Simulation summary

At the DFT-r2SCAN level, zinc indium aluminum oxide (ZnInAlO$_4$) (space group Cmcm) shows an rms vibrational amplitude of Zn in the a direction at 298 K of 0.103 Å, a u$_{rms}$(Zn) along b at 298 K of 0.072 Å, an rms displacement of Zn along c at 298 K of 0.075 Å, an rms vibrational amplitude of In in the a direction at 298 K of 0.070 Å, a u$_{rms}$(In) along b at 298 K of 0.063 Å and an rms displacement of In along c at 298 K of 0.058 Å.

According to r2SCAN+rVV10, ordered Mg$_{0.25}$Cd$_{0.5}$Zn$_{0.25}$Se (space group I$\bar{4}$) has an rms displacement of Mg along c at 298 K of 0.123 Å, a root-mean-square displacement of magnesium perpendicular to the c axis at 298 K of 0.125 Å, an rms displacement of Cd along c at 298 K of 0.138 Å, a root-mean-square displacement of cadmium perpendicular to the c axis at 298 K of 0.135 Å, an rms displacement of Zn along c at 298 K of 0.124 Å and a root-mean-square displacement of zinc perpendicular to the c axis at 298 K of 0.126 Å.

According to DFT-r2SCAN, copper zinc oxide (Cu$_2$ZnO$_4$) (space group R3m) has an rms displacement of Cu along c at 298 K of 0.070 Å, a root-mean-square displacement of copper perpendicular to the c axis at 298 K of 0.067 Å, an rms displacement of Zn along c at 298 K of 0.073 Å, a root-mean-square displacement of zinc perpendicular to the c axis at 298 K of 0.076 Å, an rms displacement of O along c at 298 K of 0.079 Å and a root-mean-square displacement of oxygen perpendicular to the c axis at 298 K of 0.076 Å.

According to DFT-r2SCAN, ordered TiGe$_{0.125}$Si$_{0.875}$ (space group P$\bar{1}$) has an rms vibrational amplitude of Ti in the a direction at 298 K of 0.062 Å, a u$_{rms}$(Ti) along b at 298 K of 0.062 Å, an rms displacement of Ti along c at 298 K of 0.063 Å, an rms vibrational amplitude of Ge in the a direction at 298 K of 0.065 Å, a u$_{rms}$(Ge) along b at 298 K of 0.064 Å and an rms displacement of Ge along c at 298 K of 0.060 Å.

According to DFT-r2SCAN, barium samarium zinc oxide (BaSm$_2$ZnO$_5$) (space group Pnma) has an rms vibrational amplitude of Zn in the a direction at 298 K of 0.079 Å, a u$_{rms}$(Zn) along b at 298 K of 0.079 Å, an rms displacement of Zn along c at 298 K of 0.067 Å, an rms vibrational amplitude of O in the a direction at 298 K of 0.088 Å, a u$_{rms}$(O) along b at 298 K of 0.094 Å and an rms displacement of O along c at 298 K of 0.092 Å.

At the r2SCAN+U level, cesium cadmium nickel fluoride (Cs$_5$CdNi$_4$F$_{15}$) (space group P6$_3$/mmc) shows an rms displacement of F along c at 298 K of 0.116 Å and a root-mean-square displacement of fluorine perpendicular to the c axis at 298 K of 0.121 Å.

According to DFT-r2SCAN, KAgP$_2$O$_6$ (space group P2$_1$/c) has an rms vibrational amplitude of K in the a direction at 298 K of 0.153 Å, a u$_{rms}$(K) along b at 298 K of 0.146 Å, an rms displacement of K along c at 298 K of 0.149 Å, an rms vibrational amplitude of Ag in the a direction at 298 K of 0.154 Å, a u$_{rms}$(Ag) along b at 298 K of 0.128 Å and an rms displacement of Ag along c at 298 K of 0.153 Å.

At the r2SCAN+U level, Fe$_2$(SeO$_4$)$_3$ (space group R$\bar{3}$) shows an rms displacement of Fe along c at 298 K of 0.085 Å, a root-mean-square displacement of iron perpendicular to the c axis at 298 K of 0.083 Å, an rms displacement of Se along c at 298 K of 0.087 Å, a root-mean-square displacement of selenium perpendicular to the c axis at 298 K of 0.080 Å, an rms displacement of O along c at 298 K of 0.128 Å and a root-mean-square displacement of oxygen perpendicular to the c axis at 298 K of 0.118 Å.

At the r2SCAN+rVV10 level, ordered Rb$_{0.5}$Li$_{0.5}$NH$_2$ (space group Pnma) shows an rms vibrational amplitude of Rb in the a direction at 298 K of 0.140 Å, a u$_{rms}$(Rb) along b at 298 K of 0.132 Å, an rms displacement of Rb along c at 298 K of 0.160 Å, an rms vibrational amplitude of Li in the a direction at 298 K of 0.138 Å, a u$_{rms}$(Li) along b at 298 K of 0.129 Å and an rms displacement of Li along c at 298 K of 0.129 Å.

At the DFT-r2SCAN level, CaBi$_6$O$_4$(PO$_4$)$_4$ (space group P$\bar{1}$) shows an rms vibrational amplitude of Ca in the a direction at 298 K of 0.131 Å, a u$_{rms}$(Ca) along b at 298 K of 0.095 Å, an rms displacement of Ca along c at 298 K of 0.119 Å, an rms vibrational amplitude of Bi in the a direction at 298 K of 0.084 Å, a u$_{rms}$(Bi) along b at 298 K of 0.084 Å and an rms displacement of Bi along c at 298 K of 0.089 Å.

At the DFT-r2SCAN level, NaNdS2 (space group R-3m) shows an rms displacement of Na along c at 298 K of 0.128 Å, a root-mean-square displacement of sodium perpendicular to the c axis at 298 K of 0.146 Å, an rms displacement of Nd along c at 298 K of 0.106 Å, a root-mean-square displacement of neodymium perpendicular to the c axis at 298 K of 0.081 Å, an rms displacement of S along c at 298 K of 0.099 Å and a root-mean-square displacement of sulfur perpendicular to the c axis at 298 K of 0.092 Å.

According to DFT-r2SCAN, lanthanum copper oxide (LaCuO$_3$) (space group Pbcm) has an rms vibrational amplitude of La in the a direction at 298 K of 0.068 Å, a u$_{rms}$(La) along b at 298 K of 0.070 Å, an rms displacement of La along c at 298 K of 0.065 Å, an rms vibrational amplitude of Cu in the a direction at 298 K of 0.078 Å, a u$_{rms}$(Cu) along b at 298 K of 0.065 Å and an rms displacement of Cu along c at 298 K of 0.059 Å.

At the DFT-r2SCAN level, Ho(TeO3)Cl (space group Pnma) shows an rms vibrational amplitude of Ho in the a direction at 298 K of 0.103 Å, a u$_{rms}$(Ho) along b at 298 K of 0.080 Å, an rms displacement of Ho along c at 298 K of 0.082 Å, an rms vibrational amplitude of Te in the a direction at 298 K of 0.094 Å, a u$_{rms}$(Te) along b at 298 K of 0.107 Å and an rms displacement of Te along c at 298 K of 0.097 Å.

According to DFT-r2SCAN, RbZn$_4$As$_2$P (space group P4/mmm) has an rms displacement of P along c at 298 K of 0.106 Å and a root-mean-square displacement of phosphorus perpendicular to the c axis at 298 K of 0.125 Å.

According to r2SCAN+U, silver palladium chromium oxide (AgPdCrO$_4$) (space group Imma) has an rms vibrational amplitude of Ag in the a direction at 298 K of 0.108 Å, a u$_{rms}$(Ag) along b at 298 K of 0.090 Å, an rms displacement of Ag along c at 298 K of 0.101 Å, an rms vibrational amplitude of Pd in the a direction at 298 K of 0.066 Å, a u$_{rms}$(Pd) along b at 298 K of 0.060 Å and an rms displacement of Pd along c at 298 K of 0.063 Å.

At the DFT-r2SCAN level, Ba$_2$Mn$_3$As$_2$O$_2$ (space group I4/mmm) shows an rms displacement of Ba along c at 298 K of 0.087 Å, a root-mean-square displacement of barium perpendicular to the c axis at 298 K of 0.087 Å, an rms displacement of Mn along c at 298 K of 0.112 Å, a root-mean-square displacement of manganese perpendicular to the c axis at 298 K of 0.083 Å, an rms displacement of As along c at 298 K of 0.095 Å and a root-mean-square displacement of arsenic perpendicular to the c axis at 298 K of 0.084 Å.

At the DFT-r2SCAN level, BaLa2WO7 (space group P21/c) shows an rms vibrational amplitude of W in the a direction at 298 K of 0.061 Å, a u$_{rms}$(W) along b at 298 K of 0.063 Å, an rms displacement of W along c at 298 K of 0.064 Å, an rms vibrational amplitude of O in the a direction at 298 K of 0.089 Å, a u$_{rms}$(O) along b at 298 K of 0.096 Å and an rms displacement of O along c at 298 K of 0.090 Å.

According to DFT-r2SCAN, Cu$_3$TaSe$_2$S$_2$ (space group Cmm2) has an rms vibrational amplitude of Cu in the a direction at 298 K of 0.118 Å, a u$_{rms}$(Cu) along b at 298 K of 0.123 Å, an rms displacement of Cu along c at 298 K of 0.121 Å, an rms vibrational amplitude of Ta in the a direction at 298 K of 0.077 Å, a u$_{rms}$(Ta) along b at 298 K of 0.080 Å and an rms displacement of Ta along c at 298 K of 0.079 Å.

According to DFT-r2SCAN, lanthanum magnesium gold phosphide (LaMgAuP$_2$) (space group P3m1) has an rms displacement of La along c at 298 K of 0.084 Å, a root-mean-square displacement of lanthanum perpendicular to the c axis at 298 K of 0.077 Å, an rms displacement of Mg along c at 298 K of 0.089 Å, a root-mean-square displacement of magnesium perpendicular to the c axis at 298 K of 0.102 Å, an rms displacement of Au along c at 298 K of 0.140 Å and a root-mean-square displacement of gold perpendicular to the c axis at 298 K of 0.117 Å.

At the DFT-r2SCAN level, CuHgSeCl (space group Pbam) shows an rms vibrational amplitude of Se in the a direction at 298 K of 0.136 Å, a u$_{rms}$(Se) along b at 298 K of 0.130 Å, an rms displacement of Se along c at 298 K of 0.130 Å, an rms vibrational amplitude of Cl in the a direction at 298 K of 0.181 Å, a u$_{rms}$(Cl) along b at 298 K of 0.147 Å and an rms displacement of Cl along c at 298 K of 0.157 Å.

At the r2SCAN+rVV10 level, K2Sc2NpS6 (space group C2/m) shows an rms vibrational amplitude of K in the a direction at 298 K of 0.145 Å, a u$_{rms}$(K) along b at 298 K of 0.141 Å, an rms displacement of K along c at 298 K of 0.114 Å, an rms vibrational amplitude of Sc in the a direction at 298 K of 0.084 Å, a u$_{rms}$(Sc) along b at 298 K of 0.085 Å and an rms displacement of Sc along c at 298 K of 0.108 Å.

According to DFT-r2SCAN, gadolinium bismuth oxide (Gd$_3$BiO$_7$) (space group P$\bar{1}$) has an rms vibrational amplitude of Gd in the a direction at 298 K of 0.066 Å, a u$_{rms}$(Gd) along b at 298 K of 0.067 Å, an rms displacement of Gd along c at 298 K of 0.072 Å, an rms vibrational amplitude of Bi in the a direction at 298 K of 0.053 Å, a u$_{rms}$(Bi) along b at 298 K of 0.057 Å and an rms displacement of Bi along c at 298 K of 0.057 Å.

At the DFT-r2SCAN level, bismuth platinum aluminum oxide (BiPtAlO$_6$) (space group P$\bar{3}$1c) shows an rms displacement of O along c at 298 K of 0.079 Å and a root-mean-square displacement of oxygen perpendicular to the c axis at 298 K of 0.070 Å.

At the r2SCAN+rVV10 level, barium antimonide (BaSb) (space group P$\bar{6}$m2) shows an rms displacement of Ba along c at 298 K of 0.121 Å, a root-mean-square displacement of barium perpendicular to the c axis at 298 K of 0.112 Å, an rms displacement of Sb along c at 298 K of 0.112 Å and a root-mean-square displacement of antimony perpendicular to the c axis at 298 K of 0.119 Å.

According to r2SCAN+U, Mn$_3$SiO$_4$F$_2$ (space group Pnma) has an rms vibrational amplitude of Mn in the a direction at 298 K of 0.084 Å, a u$_{rms}$(Mn) along b at 298 K of 0.084 Å, an rms displacement of Mn along c at 298 K of 0.086 Å, an rms vibrational amplitude of Si in the a direction at 298 K of 0.077 Å, a u$_{rms}$(Si) along b at 298 K of 0.073 Å and an rms displacement of Si along c at 298 K of 0.064 Å.

At the DFT-r2SCAN level, cesium copper oxide (CsCuO$_2$) (space group Cmcm) shows an rms vibrational amplitude of O in the a direction at 298 K of 0.199 Å, a u$_{rms}$(O) along b at 298 K of 0.124 Å and an rms displacement of O along c at 298 K of 0.096 Å.

According to DFT-r2SCAN, MgZrTeO$_6$ (space group P$\bar{3}$1c) has an rms displacement of O along c at 298 K of 0.081 Å and a root-mean-square displacement of oxygen perpendicular to the c axis at 298 K of 0.079 Å.

According to DFT-r2SCAN, BeB$_2$C$_2$ (space group Pmmn) has an rms vibrational amplitude of Be in the a direction at 298 K of 0.080 Å, a u$_{rms}$(Be) along b at 298 K of 0.069 Å, an rms displacement of Be along c at 298 K of 0.080 Å, an rms vibrational amplitude of B in the a direction at 298 K of 0.052 Å, a u$_{rms}$(B) along b at 298 K of 0.072 Å and an rms displacement of B along c at 298 K of 0.052 Å.

At the DFT-r2SCAN level, magnesium aluminum tantalum nitride (Mg$_2$AlTaN$_4$) (space group Pmn2$_1$) shows an rms vibrational amplitude of Ta in the a direction at 298 K of 0.052 Å, a u$_{rms}$(Ta) along b at 298 K of 0.053 Å, an rms displacement of Ta along c at 298 K of 0.061 Å, an rms vibrational amplitude of N in the a direction at 298 K of 0.067 Å, a u$_{rms}$(N) along b at 298 K of 0.067 Å and an rms displacement of N along c at 298 K of 0.074 Å.

At the r2SCAN+U level, chromium titanium molybdenum oxide (CrTiMoO$_6$) (space group P4$_2$nm) shows an rms displacement of Cr along c at 298 K of 0.052 Å, a root-mean-square displacement of chromium perpendicular to the c axis at 298 K of 0.056 Å, an rms displacement of Ti along c at 298 K of 0.076 Å, a root-mean-square displacement of titanium perpendicular to the c axis at 298 K of 0.080 Å, an rms displacement of Mo along c at 298 K of 0.059 Å and a root-mean-square displacement of molybdenum perpendicular to the c axis at 298 K of 0.065 Å.

According to DFT-r2SCAN, LiBa$_4$CuO$_4$(CO$_3$)$_2$ (space group I$\bar{4}$2m) has an rms displacement of Li along c at 298 K of 0.143 Å, a root-mean-square displacement of lithium perpendicular to the c axis at 298 K of 0.221 Å, an rms displacement of Ba along c at 298 K of 0.086 Å, a root-mean-square displacement of barium perpendicular to the c axis at 298 K of 0.088 Å, an rms displacement of Cu along c at 298 K of 0.079 Å and a root-mean-square displacement of copper perpendicular to the c axis at 298 K of 0.074 Å.

According to DFT-r2SCAN, YbClF (space group P4/nmm) has an rms displacement of Yb along c at 298 K of 0.097 Å, a root-mean-square displacement of ytterbium perpendicular to the c axis at 298 K of 0.087 Å, an rms displacement of Cl along c at 298 K of 0.100 Å, a root-mean-square displacement of chlorine perpendicular to the c axis at 298 K of 0.102 Å, an rms displacement of F along c at 298 K of 0.102 Å and a root-mean-square displacement of fluorine perpendicular to the c axis at 298 K of 0.095 Å.